The F_i-Si_C complex in 4H-SiC (most stable geometry for each charge state) was studied in DD-r2SCAN (remark: not checked against measurements), where its lowest eigenvalue of the elastic dipole tensor in charge state +3, with the Fermi level at the VBM (positive for lattice expansion) equals -0.9 eV, its median eigenvalue of Pij for q = +3 and EF = Ev (positive = lattice expansion) equals 35.0 eV and its largest elastic dipole eigenvalue at charge +3, Fermi energy at the valence-band maximum (positive if the lattice expands) equals 42.2 eV.